crystal	space group	system	theory	electron effective mass [m0]
monoclinic Cu2SiS3	Cc	+1.5% biaxial strain in the (001) plane	r2SCAN+D3(BJ)-ATM	0.26